Computed values

We ran r2SCAN shifted to the HSE06 gap on As1 P1 Sn1 Zn1 (R3m, #160) and found that its long-wavelength limit of the optical refractive index n∞ is 3.44, its high-frequency dielectric constant ε∞ is 11.9, its n(589 nm) is 4.03, its long-wavelength refractive-index anisotropy is 0.147, its optical birefringence at 589 nm is 0.913 and its photon energy at which the direct absorption coefficient reaches 1 μm⁻¹ is 0.67 eV.